DFT results

[LAK with a full core hole on r2SCAN geometries] indium zinc oxide (amorphous, 1 In per 1 Zn), O atom (neighbours In at 2.04 Å (which has 5 O), In at 2.12 Å (5 O), In at 2.27 Å (6 O); 3.03 Å from the defect) at an O vacancy (charge +2; the missing O was bonded to 4 In; nearest metals In at 2.6 Å, In at 2.7 Å, In at 2.7 Å, In at 2.8 Å and Zn at 3.4 Å), 1 eV broadening, energies calibrated against the measured ZnO peak (remark: such values missed their lab check; a learned potential made the glass; includes a lasting rearrangement of the glass): O K-edge XANES onset energy at σ = 0.25 Mb = 530.97 eV, absorption-weighted mean photon energy ⟨E⟩ at the O K edge from 528 to 548 eV = 538.18 eV, O K-edge XAS peak position (1st of 3 peaks) = 532.4 eV, photon energy of O K-edge absorption peak 2 of 3 = 535.5 eV, O K-edge photoabsorption peak location (no. 3 of 3) = 537.6 eV
[dielectric-dependent range-separated hybrid r2SCAN] C on an inner site of N in free-standing monolayer MoSi2N4: stable defect charge q (EF = midgap) = -1 e, largest stable q (signed) = 0.00 e, q_min (stable charge states) = -1 e
[r2SCAN+rVV10] clean α-Al2O3(0001) surface, gain peak (mostly the rock of CH3 bonded to N; the 3rd highest in wavenumber of 4 such) in the infrared difference spectrum (after less before, reacting groups only, field normal to the surface, 20 cm-1 line width) of the step SiMe2(NMe2)2 → SiMe2(NMe2)* + NMe2*, 1.4 nm² per periodic cell (remark: not checked against measurements; other bonds also changed, which the equation doesn't show; the product may have lower forms): IR intensity gain per cell, expressed as a single line of equal peak height = 1.7 km/mol
[r2SCAN+rVV10 on rescaled rev-vdW-DF2 geometries] inward diffusion of S at the Al-terminated γ-TiAl(110) surface, indices of the four-atom cell, 1.5 S atoms/nm², from its most stable site on the surface to that up to 2.15 Å deep (remark: not checked against measurements; the slab may have a lower magnetic state; the saddle leads to a state with a displaced host atom): overall ΔE‡ (no ZPE correction) = 3.39 eV
[r2SCAN] amorphous multicomponent oxide with In, Ga and Zn cations in a mole ratio of 2:1:3, O atom (bonded to 1 In and 3 Zn; 2.91 Å from the defect) at an O vacancy holding one H (charge +1; as H on metal; the missing O was bonded to 1 In, 1 Ga and 2 Zn; nearest metals Zn at 1.8 Å, Zn at 1.9 Å, In at 2.2 Å, Ga at 2.3 Å and Zn at 3.4 Å) (remark: not checked against measurements; a learned potential made the glass; without the cell's charged background, about 0.2 eV higher per unit of positive charge; with the core hole its sign may differ): O 1s binding energy shift in the initial-state approximation, relative to the O mean in the pristine film = -0.40 eV, initial-state oxygen 1s core-electron binding energy minus that of the same atom without the defect = 0.05 eV
[rev-vdW-DF2] reaction SiH3N(CH3)2* → SiH2N(CH3)2* + H* on Si-terminated IrSi(011) (axes b < a < c) precovered with 7.6 Si per nm², slab cell with a surface area of 1.57 nm²: Si–H distance in the transition state, breaking bond = 1.61 Å, magnitude of the imaginary vibrational wavenumber at the saddle point, slab kept rigid = 122 cm-1, net Bader charge of the adsorbate at the transition state = -0.29 e, ZPE difference between transition state and initial state = -0.06 eV
[r2SCAN molecular dynamics] OH-passivated Si(111) surface with every top Si atom bonded to one OH, one impact of a neutral 25 eV Ar atom, incidence along the normal, b = 0.70 Å to H at height 2.1 Å above the top and b = 0.18 Å to O at height 1.7 Å above the top, aimed 0.1 Å from the highest Si atom, slab at 0 K, depths referenced to the host's highest atom, positive below, negative above (remark: one trajectory, not a mean): instantaneous separation r between the projectile and its nearest neighbour at 82.7 fs = 2.87 Å, instantaneous separation r between the projectile and its nearest neighbour at 123.3 fs = 2.53 Å, instantaneous separation r between the projectile and its nearest neighbour at 164 fs = 2.68 Å, instantaneous separation r between the projectile and its nearest neighbour at 205.1 fs = 2.43 Å, instantaneous separation r between the projectile and its nearest neighbour at 245.4 fs = 3.11 Å
[HSE06 on r2SCAN geometries] amorphous multicomponent oxide with In, Ga and Zn cations in a mole ratio of 10:1:1, In atom (bonded to 5 O at 2.06 to 2.30 Å), defect-free, melt-quenched sample 6 (remark: such values missed their lab check, which had only other elements; a learned potential made the glass): ¹¹⁵In quadrupolar coupling constant C_Q = -202 MHz
[r2SCAN+rVV10] aminated m-HfO2(001) (bridging NH2: 3.8 nm⁻², bridging OH: 3.8 nm⁻²), loss peak (mostly the bend of OH bonded to two Hf) in the infrared difference spectrum (after less before, reacting groups only, field normal to the surface, 20 cm-1 line width) of the step N-H* + MoO2Cl2 → N-MoO2Cl* + HCl, 1.1 nm² per periodic cell (remark: such values missed their lab check in r2SCAN+rVV10; the product may have lower forms): vibrational frequency in the harmonic approximation = 1212 cm-1
[HSE06] model 2 of an amorphous SiO2 film on amorphous InGaZnO4, Si atom (bonded to 3 O at 1.63 to 1.64 Å and 1 N at 1.70 Å; bonded to the added N; 5.7 Å into the amorphous SiO2 from the other interface) at an O vacancy with added NH (charge 0; 6.3 Å into the amorphous SiO2 from the interface) in a stack (remark: one small model of the interface): silicon partial atomic charge (IAO scheme, ground state) = 1.78 e
[r2SCAN+rVV10] WSe2 in monolayer form, etch step O3(g) → O (on 1 Se) + O2 (near the surface, with no covalent bond to it) (O3 breaking its O-O bond), 1.51 nm² slab cell (remark: not checked against measurements; its electronic state is in doubt): reaction energy from the separated reactants to the product = -1.48 eV
[PBE0-D3(BJ)/SMD//B3LYP-D4] the aqueous cleavage of the Ge-Si bond of Ge(SiH3)(OH)2-SiH3 (a cluster model of SiGe) by HF, 6 further explicit waters, etchant at 1 mol/L, an alternative to the lowest path found, direct path with no adduct (remark: this method missed its lab check; ωB97M-V's barriers for Ge and SiGe are far above those from measured etch rates): Gibbs free energy barrier at 25 °C (largest rise from the reactants or any preceding minimum) = 146.0 kJ/mol
[LDA] Ruddlesden-Popper Ba3Hf2O7, (001) film at -2% biaxial strain, space group Ccce (remark: not checked against measurements): strain energy with respect to the stress-free structure = 150.4 meV per formula unit, ⟨σ∥⟩ (tension positive) = -5.9 GPa
[r2SCAN] zinc-blende InP, Sb_i diffusion, path: the lowest for long-range travel, charge +3 (remark: a rival form or path lies close; this method missed its lab check): activation volume for migration (positive when the barrier increases with pressure) = -2.5 Å³, lowest slope of migration energy vs. tensile biaxial strain in the (001) plane among hop orientations = -10 meV/%, strain derivative of the migration barrier for biaxial strain in the (001) plane (tensile positive), maximum over orientations = 48 meV/%, minimum strain derivative of the migration barrier over orientations, uniaxial stress along [110] (tensile strain positive) = -44 meV/%, largest (most positive) strain coefficient of the migration energy among orientations, under uniaxial tension along [110] = 54 meV/%
[HSE06] silicon monovacancy near the interface of HfSiO4 with the (001) face of silicon, 4.6 Å into the silicon beneath its HfSiO4-covered top (001) surface (interface 1), position bonded to 4 Si (remark: one site in one model; a nearby site is lower; a lower state of another sort isn't counted; not converged with the cell's size; this method missed its lab check): +1/0 trap level above the silicon valence band edge = 0.01 eV, (+1/0) charge transition level below the CBM of Si = 1.11 eV, E(+1/0) − EV, with EV of amorphous HfSiO4 = 2.82 eV, depth of the (+1/0) defect level below the conduction band edge of amorphous HfSiO4 = 3.08 eV, 0/-1 trap level above the silicon valence band edge = 0.79 eV, (0/-1) charge transition level below the CBM of Si = 0.33 eV
[r2SCAN+rVV10] clean (110) surface of tantalum, surface Ta atom (bonded to 10 Ta, and to 5 C of the adsorbate; level with the adsorbate-free surface's top heavy atom) beside intact adsorbed HfCp(NMe2)3, coverage = 0.81/nm2 (remark: partly dissociated, with a bond stretched by over 18%): smallest bond length d(Ta–Ta) = 2.77 Å, length of the longest tantalum–tantalum bond = 3.26 Å, shortest Ta–C bond length to the adsorbate = 2.28 Å, longest Ta–C bond length to the adsorbate = 2.72 Å